## F-terminated amorphous HfO$_{2}$ (6.7 F nm⁻²), reaction F* + MoOCl4 → Cl* + MoOFCl3, cell footprint 1.19 nm², gas pressure set to 10 Pa
transition-state theory on rev-vdW-DF2//r2SCAN+rVV10 results
remark: not checked against measurements; one patch of a glass that a learned potential made; the slab has a lower form; with estimated vibrations
Arrhenius activation energy for product desorption into the gas phase at 250 °C: 1.14 eV
decadic logarithm of the rate constant for release of the gaseous product from the surface in s⁻¹ at 250 °C: 7.4